Calculated properties

| crystal | system | method | mean O bond length [angstrom] |
|---|---|---|---|
| wurtzite Al0.75Sc0.25N with O on 6.25% of the anion sites and compensating vacancies on 2.08% of the cation sites | (0001) film at -3% biaxial strain, one quasi-random Al35Sc12N45O3 cell | r2SCAN+rVV10 | 1.861 |